First-principles data

CaSnF2I2 [P4mm] by LDA → mean atomic volume 23.2 Å³/atom
Co3Ni [Imm2] by SevenNet-l3i5 (machine-learned potential) → mean atomic volume 10.7 Å³/atom
WMoSe2S2 [P-6m2], (2+2) SL by LDA → mean atomic volume 18.2 Å³/atom
ZnMnSeS [P3m1], 4 + 4 superlattice by PET-OMat-S (machine-learned potential) → mean atomic volume 23.0 Å³/atom
CoRhNi2Cu2 [Pmm2], (2+2) SL by PET-OMat-S (machine-learned potential) → mean atomic volume 11.8 Å³/atom
BaAl2Ga2 [I4/mmm], 1 + 1 superlattice by PET-OMAD-S (machine-learned potential) → mean atomic volume 22.4 Å³/atom
IrPd [Pmmm], (3+3) SL by PBEsol → mean atomic volume 14.3 Å³/atom
Au2Ni2Pd2InGe [P3m1], (1+1) SL by PET-OMat-S (machine-learned potential) → mean atomic volume 16.1 Å³/atom
Ti2MoWCN [Imm2], 1 + 1 superlattice by r2SCAN → mean atomic volume 12.6 Å³/atom
Ge2SnSiO8 [P1], (1+1) SL by PBEsol → mean atomic volume 15.4 Å³/atom
CuAgIn2S4 [P-4m2], 1 + 1 superlattice by PBEsol → mean atomic volume 22.2 Å³/atom
Pb2Sn2Se2TeS [P4/mmm], (2+2) SL by PBEsol → mean atomic volume 28.1 Å³/atom